Calculations on AsP (space group R-3m) with r²SCAN+rVV10 yield a density of states within about 0.4 eV of the Fermi level of 0.160 states/eV per atom.
Calculations on Y₆Mn₂Al₂PS₁₃ (space group P1) with GGA-PBEsol (remark: not the ground state; doubtful: the moment doesn't fit the electron count, so bands are partly filled on this k-mesh) yield a largest spin moment on one atom of 3.611 μB.
Calculations on a (1 0 0) slab of ScHfIr₂ (space group I4/mmm) (6.6 Å thick film) with BEEF-vdW (remark: doubtful: it includes the strain energy of another functional's geometry) yield a surface energy of 1.85 J/m2.
Calculations on BaPt₂CuAu₂ (space group Cccm) with GGA-PBEsol yield a volume of 19.3 Å³/atom.
With HSE, we obtain for a (0 1 0) slab of LaYO₄ (space group Cm) (7.9 Å thick film) an ionization energy of 4.84 eV.
With DFT-LDA, we obtain for Hf₂ZrTiN₄ (space group P3m1) a density of states within about 0.4 eV of the Fermi level of 0.293 states/eV per atom.
With GGA-PBEsol, we obtain for a neutral Zn monovacancy in CsCuZnSe₂ (space group Cmme) (pure-element reservoirs, 30-atom supercell) a formation energy of 1.71 eV.
With r²SCAN+SOC, we obtain for a (0 0 1) slab of Zr₂N (space group I4₁/amd) (11.9 Å thick film) a surface energy of 1.82 J/m2.
With PBEsol+D3(BJ), we obtain for a Ca atom occupying a Ga lattice site in wurtzite GaAs (space group P6₃mc) (sublattice concentration 1/18) (remark: doubtful) a net spin moment of the cell of 0.020 μB and a largest spin moment on one atom of 0.001 μB.
Calculations on a neutral I vacancy (2-fold site) in RbYIn2I6 (space group R3) (30-atom cell) with GGA-PBEsol yield a calculated widest gap near the Fermi level of 1.534 eV and a calculated gap between filled and empty levels of 0.296 eV.
With r²SCAN, we obtain for a (0 1 0) slab of BiMnSe₃ (space group P2₁/m) (3.6 Å thick film) (remark: doubtful: so small a gap may close between the k-points) a calculated band gap of 0.03 eV.
Calculations on Ni₅AsTe₂ (space group Fmmm) with r²SCAN+D3(BJ) yield a density of states within about 0.4 eV of the Fermi level of 0.692 states/eV per atom.
With GGA-PBEsol, we obtain for a Ru atom occupying a S lattice site (site 2 of 3) in HfS₃ (space group P2₁/m) (x_Ru = 8.33%) (remark: doubtful: the run may have ended in a false, metastable or unconverged electronic or spin state) a net spin moment of the cell of 0.000 μB and a largest spin moment on one atom of 0.000 μB.
With HSE, we obtain for a (1 0 0) slab of BaCuCrAs₂ (space group I-4m2) (4.1 Å thick film) (remark: doubtful) an electron affinity of 4.14 eV.
Calculations on P substituting for S in In6Se5S (space group P3m1) (1 in 4) with r²SCAN+D3(BJ) yield a net spin moment of the cell of 1 μB and a largest spin moment on one atom of 0.290 μB.
Calculations on a 2D form of ZrTi₃Te₈ (space group R-3m) (3-layer) with rVV10 yield a cleavage energy of 0.42 J/m2.
Calculations on a (0 1 0) slab of Sr₃Al₂Si₂ (space group Immm) (9.5 Å thick film) with HSE yield a calculated band gap of 0.00 eV.
With r²SCAN, we obtain for a Ni atom occupying an Au lattice site (site 1 of 3) in PtAu₃ (space group Pmm2) (sublattice concentration 1/24) a substitution energy of 0.40 eV.
With r²SCAN, we obtain for a neutral Ta monovacancy (8-fold site) in Ta₃WRu₂ (space group P4/mmm) (periodic cell with 24 atoms) a density of states within about 0.4 eV of the Fermi level of 0.420 states/eV per atom.
Calculations on a Mn atom occupying an In lattice site in Nb₃In (space group Pm-3n) (sublattice concentration 1/8) with PET-OMat-S (machine-learned potential) yield a substitution energy of -0.05 eV.
Calculations on VFe₄Ga₃ (space group I4/mmm) with v2-sregTM yield a density of states within about 0.4 eV of the Fermi level of 0.796 states/eV per atom, a spin polarisation near the Fermi level of -43.01 % and a largest spin moment on one atom of 0.322 μB.
With DFT-LDA, we obtain for a P atom occupying an O lattice site (site 1 of 4) in Sr₂GeO₄ (space group P2₁/c) (sublattice concentration 1/16) (remark: doubtful: it includes the strain energy of another functional's geometry) a substitution energy of 6.34 eV.
Calculations on Zn₂Si₂As₃Sb (space group C2) with HSE yield a calculated widest gap near the Fermi level of 1.397 eV and a calculated gap between filled and empty levels of 1.397 eV.
Calculations on InGeGaTe₃ (space group Fmm2) with BEEF-vdW yield a volume of 30.3 Å³/atom.